Calculated properties

When CoPd6Cu (space group P4/mmm) is calculated with DFT (r2SCAN), the nearest neighbours (Co–Pd) is 2.71 Å, the nearest neighbours (Pd–Cu) is 2.71 Å and the nearest neighbours (Pd–Pd) is 2.71 Å.

When V3Co3Ga2 (space group R3m) is calculated with DFT (r2SCAN), the mean Bader basin volume (V) is 10.5 Å³, the mean Bader basin volume (Co) is 13.3 Å³ and the mean Bader basin volume (Ga) is 13.3 Å³.

We ran DFT (r2SCAN) on Hf4NiRu3 (space group Pmmm) and found that its sizes of spin moments (with spin-orbit coupling, Ni) is 0.74 μB.

When YbAuIn (space group P-62m) is calculated with DFT (r2SCAN), the shear modulus is 28.9 GPa, the Young's modulus is 76.6 GPa, the Poisson ratio is 0.33, the density is 11.7 g/cm³, the hydrostatic bulk modulus is 73.3 GPa and the universal anisotropy index is 0.94.

When PbMn2SnO8 (space group Cmmm) is calculated with r²SCAN+U, the distance to the next valence band of its spin is 0.24 eV.

We ran DFT (r2SCAN) on CrMnAs2 (space group P-3m1) and found that its interband ε2 (0.5 eV) is 33, its interband ε2 (0.75 eV) is 27, its interband ε2 (1 eV) is 22, its interband ε2 (1.25 eV) is 19, its interband ε2 (1.5 eV) is 16 and its interband ε2 (2 eV) is 15.

When Ca6Ag2Au (space group Immm) is calculated with DFT (r2SCAN), the states at the Fermi level is 0.81 per eV per atom.

When ferroelectric CsH2PO4 is calculated with DFT (r2SCAN), the electrons per atom (filled shells, Cs 5p) is 6.0, the band centre from the valence band top (filled shells, Cs 5p) is -5.74 eV, the electrons per atom (filled shells, H 1s) is 0.4, the band centre from the valence band top (filled shells, H 1s) is -7.72 eV, the electrons per atom (filled shells, P 3p) is 1.1 and the band centre from the valence band top (filled shells, P 3p) is -5.02 eV.

We ran DFT (r2SCAN) on Hg2GeO4 (space group Fddd) and found that its shear modulus is 21.3 GPa, its Young's modulus is 57.9 GPa, its Poisson ratio is 0.36, its density is 8.60 g/cm³, its hydrostatic bulk modulus is 42.7 GPa and its universal anisotropy index is 5.4.

When ScHfRhPt (space group F-43m) is calculated with DFT (r2SCAN), the permittivity at 633 nm (ε1) is -7.8 and the permittivity at 633 nm (ε2) is 6.1.

When HfRhPdZn (space group F-43m) is calculated with DFT (r2SCAN), the plasma frequency is 5.44 eV, the rms Fermi velocity is 5.70 ×10⁵ m/s and the resistivity times mean free path is 9.89 ×10⁻¹⁶ Ω m².

When BaCu2S3 (space group Immm) is calculated with DFT (r2SCAN) (remark: metallic, and in good metals electrons carry most of the heat), the bulk over shear modulus is 3.28, the longitudinal sound speed is 4.48 km/s, the transverse sound speed is 2.09 km/s, the mean sound speed is 2.35 km/s, the Debye temperature is 257 K and the minimum lattice thermal conductivity is 0.65 W/(m K).

We ran DFT (r2SCAN) on Li2CuCl4 (space group C2/m) and found that its distance to the next valence band of its spin is 0.10 eV.

We ran DFT (r2SCAN) on HfPd8Al2 (space group Immm) and found that its states at the Fermi level per eV per atom of its element (Hf 5d) is 0.53, its states at the Fermi level per eV per atom of its element (Pd 4d) is 0.18 and its states at the Fermi level per eV per atom of its element (Al 3p) is 0.35.

We ran DFT (r2SCAN) on PdAu2Sn3 (space group R-3c) and found that its field gradient Vzz (Pd) is -4.69 ×10²¹ V/m², its field gradient's asymmetry (Pd) is 0.00, its quadrupole coupling size (Pd) is 74.9 MHz, its highest NQR line (Pd) is 22.5 MHz, its field gradient Vzz (Sn) is -5.87 ×10²¹ V/m² and its field gradient's asymmetry (Sn) is 0.08.

When CaBi2S4 (space group Cmcm) is calculated with hybrid DFT (HSE06), the calculated least direct gap is 1.73 eV, the calculated band gap with spin-orbit coupling is 0.77 eV and the calculated least direct gap with spin-orbit coupling is 0.79 eV.